1. Ca3Mg2Cu2As4 (space group P-3m1), Sc substituting for Ca (9-fold site), 1 in 9: PET-OMat-S (machine-learned potential) ΔE_sub 0.72 eV
2. pyrite-type PtN2, Pt-site Br (BrPt), 1 in 8: HSE06 (remark: doubtful: it includes the strain energy of another functional's geometry) ΔE_sub 7.92 eV
3. GeSi2C2Sn (space group P63mc), Sb substituting for Sn, 1 in 8: r²SCAN ΔE_sub 1.82 eV
4. LiNbO3-type MgTiO3, Mg-site P (PMg), 1 in 8: HSE06 ΔE_sub 6.30 eV